r2SCAN+rVV10 run on clean (001) surface of C54-TiSi2, HfCl4 adsorbed, A = 1.57 nm² per cell (remark: the slab has a lower form) finished: shortest Hf–Si distance between the molecule and the surface (Hf in the molecule, Si in the surface) = 2.61 angstrom, shortest Cl–Ti distance between the molecule and the surface (Cl in the molecule, Ti in the surface) = 2.43 angstrom, maximum Hf-Cl bond elongation upon adsorption = 18 %, total Bader charge of the adsorbed molecule = -0.84 e